Simulation summary

[PBE0-D3(BJ)//ωB97X-D3(BJ)] the gas-phase dissociation GaMe2(NMe3) → GaMe(NMe3) + CH3 (remark: not checked against measurements): BDE at 0 K = 1.69 eV
[PBEsol ΔSCF on r2SCAN+rVV10 geometries] silanol-terminated SiO2 (α-cristobalite, (101) face) with 4.9 single ≡Si–OH sites per nm², C atom (in C4H10AlO4; bonded to 2 O and 2 C) of the adsorbed product of the step O-AlMe(OiPr)* + O3 → O-AlMe(OCMe2-OOOH)* (earlier: AlMe2(OiPr) monomer binds at O-H and loses Me as CH4), surface concentration Γ = 0.61 nm⁻² (remark: its lab check passed, but had no case like this; the product may have lower forms): binding energy Eb of the carbon 1s level with respect to the vacuum level of the surface without adsorbates (calibrated to one measured line) = 293.27 eV